compound  system  theory  remark  quadrupole coupling C_Q of ⁶⁷Zn [MHz]
underdense amorphous InGaZnO4 of density 5.24 g/cm³  Zn atom (bonded to 4 O; 3.68 Å from the defect) at an O vacancy (charge 0; the missing O was bonded to 1 Ga and 3 Zn; nearest metals Ga at 1.6 Å, Zn at 1.7 Å, Zn at 2.5 Å, Zn at 2.6 Å and Zn at 3.7 Å)  HSE06 on r2SCAN geometries  such values missed their lab check; a learned potential made the glass  20.4